PET-OMat-S (machine-learned potential) predicts that In4Ga3PAs6 [R3m] (uniaxial strain ∥ [0001]: -1.5%) has an energy relative to the unstrained cell of 1.828 meV/atom and a uniaxial stress, positive in tension of -1.452 GPa. PET-OMat-S (machine-learned potential) predicts that Sn4Hf3GeN8 [Pm] (+0.5% equibiaxial strain in (100)) has an energy relative to the unstrained cell of 0.308 meV/atom and a mean in-plane stress, positive in tension of 0.577 GPa. DFT-PBEsol predicts that CaMgAsI [Pmm2] (+1.5% (001) biaxial strain, out-of-plane dimension fixed) has an energy relative to the unstrained cell of 2.669 meV/atom and a mean in-plane stress, positive in tension of 0.843 GPa. rev-vdW-DF2 predicts that GeH2 [P4_32_12] ([100]–[001] shear strain: +2.25%) has an energy relative to the unstrained cell of 0.205 meV/atom and a shear stress of 0.217 GPa. MACE-MPA-0 (machine-learned potential) predicts that InGaO3 [R3c] (-1.5% equibiaxial strain in (0001)) has an energy relative to the unstrained cell of 5.928 meV/atom and a mean in-plane stress, positive in tension of -5.627 GPa. SevenNet-0 (machine-learned potential) gives NiAgCu2 [P2] (+4.5% biaxial strain in the (001) plane) an energy relative to the unstrained cell of 28.67 meV/atom and a mean in-plane stress, positive in tension of 6.996 GPa. PET-OMat-S (machine-learned potential) gives FeNi2ZnAl2 [Pm] (-1% uniaxial strain along [001]) an energy relative to the unstrained cell of 0.570 meV/atom and a uniaxial stress, positive in tension of -1.518 GPa. Stillinger-Weber (force field) gives Zn8S7Se [P3m1] (+2% uniaxial strain along [0001]) an energy relative to the unstrained cell of 1.804 meV/atom and a uniaxial stress, positive in tension of 1.414 GPa. PET-OMAD-S (machine-learned potential) gives Tl9Sb2AsS9 [P3m1] (+3% (11-20) biaxial strain, out-of-plane dimension fixed) an energy relative to the unstrained cell of 6.480 meV/atom and a mean in-plane stress, positive in tension of 1.172 GPa. DFT-PBEsol predicts that CsRbSnI6 [F-43m] (-1.5% equibiaxial strain in (111)) has an energy relative to the unstrained cell of 1.648 meV/atom and a mean in-plane stress, positive in tension of -0.439 GPa. MACE-MPA-0 (machine-learned potential) gives Zn2HfSnO6 [R3] (+2% (0001) biaxial strain, out-of-plane dimension fixed) an energy relative to the unstrained cell of 11.58 meV/atom and a mean in-plane stress, positive in tension of 7.819 GPa. PBE+D3(BJ) predicts that Bi3Te2Se [P3m1] (uniaxial strain ∥ [1-100]: -3%) has an energy relative to the unstrained cell of 4.752 meV/atom and a uniaxial stress, positive in tension of -1.530 GPa. DFT-r2SCAN gives ordered RuGe0.25Si0.75 [R3] (+1.5% [0001] uniaxial strain, lateral dimensions fixed) an energy relative to the unstrained cell of 3.534 meV/atom and a uniaxial stress, positive in tension of 5.632 GPa. Stillinger-Weber (force field) gives Cd6S5Te [P3m1] (-1.5% equibiaxial strain in (0001)) an energy relative to the unstrained cell of 4.869 meV/atom and a mean in-plane stress, positive in tension of -2.059 GPa. DFT-PBE predicts that ordered Si0.5Ge0.5 [P-6m2] (+2.4% (10-10) biaxial strain, out-of-plane dimension fixed) has an energy relative to the unstrained cell of 14.10 meV/atom and a mean in-plane stress, positive in tension of 4.026 GPa. SevenNet-0 (machine-learned potential) gives Mo3CrN4 [P-6m2] (+0.8% equibiaxial strain in (0001)) an energy relative to the unstrained cell of 2.114 meV/atom and a mean in-plane stress, positive in tension of 4.061 GPa.